## MoTa2W3 in Cmm2
EAM (force field) results
volume: 16.5 Å³/atom

## Ag2ZnSnTe4 in I-4, +0.75% biaxial strain in the (001) plane
DFT-PBEsol results
volume: 31.3 Å³/atom

## Mg3Ir2RhGa3 in P-62m
HSE12s+SOC results
volume: 15.4 Å³/atom

## Cu2CdGeS2Se2 in Fmm2
DFT-PBEsol results
volume: 20.9 Å³/atom